Simulation summary

Compound; Space group; Case; Theory; Remark; Result
hexagonal calcium silver gold arsenide Ca₂AgAuAs₂; P6̄m2; -; r2SCAN; -; density of states N(E) averaged over approximately EF ± 0.2 eV 0.022 states/eV per atom
rhombohedral CaYSeS; R3m; -; HSE06; -; density of states N(E) averaged over approximately EF ± 0.4 eV 0.305 states/eV per atom
orthorhombic intermetallic Ca₂PdAu; Cmmm; -; SevenNet-0 (machine-learned potential); -; "Hill-averaged shear modulus GH 18.16 GPa; isotropic Young's modulus in the Voigt–Reuss–Hill (VRH) scheme 48.69 GPa; single-crystal elastic constant C11 70.33 GPa; single-crystal elastic constant C12 42.36 GPa; single-crystal elastic constant C13 41.07 GPa; single-crystal elastic constant C33 68.05 GPa"
tetragonal scandium aluminum germanide ScAlGe; I4/mmm; -; LDA; doubtful: it includes the strain energy of another functional's geometry; E_form -0.66 eV per atom
orthorhombic tungsten titanium molybdenum selenide W₂TiMoSe₈; Pmm2; -; GFN1-xTB (tight binding); doubtful: it relaxed to a cell whose proportions differ from the given one's by over 8%; density of states N(E) averaged over approximately EF ± 0.4 eV 0.430 states/eV per atom
RuCuAl2; Fm-3m; (110) surface, 8.4 Å film; BEEF-vdW; -; work function Φ 4.90 eV
rhombohedral CaIn₂As₂O₇; R32; -; PBEsol; -; "calculated max. energy gap near EF 2.701 eV; calculated energy gap between occupied and unoccupied states 2.701 eV"
rhombohedral intermetallic IrCo₂NiGa₄; R3̄m; (112̄0)-oriented surface, 4.1-Å-thick slab; HISS; doubtful; near-EF spin polarization 13.48 %
tetragonal intermetallic Y₂IrIn; P4/mmm; (110)-oriented surface, 9.7-Å-thick slab; HSE06; -; density of states N(E) averaged over approximately EF ± 0.2 eV 0.544 states/eV per atom
tetragonal intermetallic CoAl₂; P4/mmm; Sn_{Al}, site fraction 1/16; mBEEF; -; density of states N(E) averaged over approximately EF ± 0.4 eV 0.443 states/eV per atom
D022 NbAl₃; -; Na_{Al} (site 2 of 2), with 6.67% sodium; PBEsol; -; density of states N(E) averaged over approximately EF ± 0.4 eV 0.369 states/eV per atom
rhombohedral BaLaPSe; R3m; -; MACE-MPA-0 (machine-learned potential); -; K0 53 GPa